Q: What does scalar-relativistic MP2 give for a neutral P atom interacting with a neutral As atom in vacuum (head-on approach along the lowest potential curve found, at the stated c.m. energy) (remark: not checked against measurements)?
A: The distance of closest approach (at 1 eV) is 1.579 Å, the distance of closest approach (at 3 eV) is 1.527 Å, the distance of closest approach (at 10 eV) is 1.406 Å, the distance of closest approach (at 30 eV) is 1.221 Å, the distance of closest approach (at 100 eV) is 0.949 Å and the distance of closest approach (at 300 eV) is 0.711 Å.

Task: estimate the PBEsol on HSE06 geometries result for a vacancy–vacancy defect pair (Vac_O–Vac_Zr) in ZrHfO4 in No. 7 (polar orthorhombic phase, Hf and Zr in alternate (001) planes, charge -3, spin 1/2, on the O site with 1 Hf and 2 Zr at a mean 2.11 Å, about C1 symmetry, nucleus: Hf with 7 O at 2.03 to 2.28 Å, 3.5 Å from the atom with the most spin).
Answer: net spin on the atom (in its Voronoi cell) 0.012 electrons

Q: What does RPBE//rev-vdW-DF2 give for the reaction NH* → H* + N* on Mo/N-terminated β-Mo2N(001)?
A: The activation barrier from the adsorbed reactant is 1.11 eV.

Task: estimate the r2SCAN ΔSCF on r2SCAN+rVV10 geometries result for a surface Mo atom (bonded to H and 10 Mo; level with the adsorbate-free surface's top heavy atom; one of 6 alike) beside the adsorbed product of the step SiH2* → SiH* + H* (earlier: SiH4 dissociates at its bond to H, then the fragment gives H to the face) on pristine Mo(110) (adsorption density 0.89 nm⁻²) (remark: its lab check passed, but had no case like this; the product may have lower forms).
Answer: core-level Mo 3d5/2 binding energy (from the Fermi level, calibrated to one measured line) 227.73 eV, core-level Mo 3d5/2 binding-energy shift (relative to the substrate's own line) -0.16 eV, initial-state part of the Mo 3d5/2 shift (relative to the substrate's own line) -0.03 eV and final-state (screening) part of the Mo 3d5/2 shift (relative to the substrate's own line) -0.13 eV

Q: What does B2GP-PLYP-D3(BJ)//ωB97X-D3(BJ) give for the formation of the PI2⁺/O⁻ ion pair in electron collisions with free POI2 molecules (remark: not checked against measurements)?
A: The thermochemical threshold energy at 0 K is 11.50 eV.

Q: What does ωB97M-V//r2SCAN+rVV10 give for the reaction La* + 3 F* + Hhfac(g) → La vacancy + LaF2(hfac)(g) + HF(g) at a top La atom (originally bonded to 9 F) on (0001) surface of LaF3 (in-plane supercell area: 1.33 nm2) (remark: r2SCAN+rVV10 missed its lab check on which materials etch)?
A: The overall reaction energy per atom removed is 5.89 eV.

Task: estimate the PBEsol ΔSCF on r2SCAN+rVV10 geometries result for an F atom (bonded to Si of the surface) of reacted XeF2 (split into FXe (on O) and F (on Si)) on dried amorphous SiO2, with strained, exposed Si and 1.4 free OH per nm² (coverage 0.69 per nm²) (remark: its lab check passed, but had no case like this; one small patch, and a learned potential made the glass; the surface is metastable, as it has a lower form; other products may be lower).
Answer: core-level F 1s binding energy (from the vacuum level of the adsorbate-free surface, calibrated to one measured line) 692.74 eV

Q: What does r²SCAN give for a Ga atom (neighbours O at 1.88, 1.88, 1.91, 2.02 and 2.12 Å; nearest metal Ga at 2.98 Å; 2.51 Å from the defect) at interstitial H (charge 0; as H on metal; nearest metals Ga at 1.8 Å, Ga at 2.5 Å, Ga at 2.5 Å, Ga at 2.8 Å and Ga at 3.0 Å) in a-Ga2O3 (remark: a learned potential made the glass; this form is never the stable one in HSE06)?
A: The net s spin on the atom (in its PAW sphere) is -0.002 electrons, the net p spin on the atom (in its PAW sphere) is -0.003 electrons and the net d spin on the atom (in its PAW sphere) is 0.000 electrons.

Task: estimate the optB88-vdW//rev-vdW-DF2 result for the reaction Ru(C2H5)Cp(CO)2* + H* → Ru(C2H5)(CO)2* + CpH* on Ru(0001) precovered with 7.5 H per nm² (periodic surface cell of 1.59 square nanometres) (remark: the same calculation in rev-vdW-DF2 missed its lab check on clean surfaces' barriers; a lower path, on which other bonds change too, may exist; DFT didn't follow the whole path; the clean surface's cell may differ in width; the clean surface's value is doubtful).
Answer: energy of the transition state less that on the clean surface, both relative to the gas 0.71 eV

Task: estimate the HSE06 on r2SCAN geometries result for an O atom (bonded to 3 In and 1 Zn; 2.69 Å from the defect) at an O vacancy (charge 0; the missing O was bonded to 3 In and 1 Ga; nearest metals In at 1.7 Å, Ga at 1.8 Å, In at 2.4 Å, In at 2.6 Å and Zn at 3.3 Å) in a-InGaZnO4 at a low density of 5.53 g/cm³ (remark: such values missed their lab check; a learned potential made the glass; the sign means little, as η is near 1).
Answer: quadrupole coupling C_Q of ¹⁷O -2.65 MHz

Task: estimate the rev-vdW-DF2 result for the elementary step CH2C(O)CHCHCHC* + * → CH2C(O)CCHCHC* + H* on Rh(211) (remark: not checked against measurements).
Answer: reaction energy (each species adsorbed separately) -0.22 eV

Task: estimate the RPBE result for 6-atom molybdenum cluster on the (111) surface of aluminum (no reaction with the surface) (remark: the same calculation in r2SCAN+rVV10 missed its lab check; rests on an intact structure that is metastable against reacting with the surface).
Answer: energy of the heaped or upright form less the flat-lying form -0.56 eV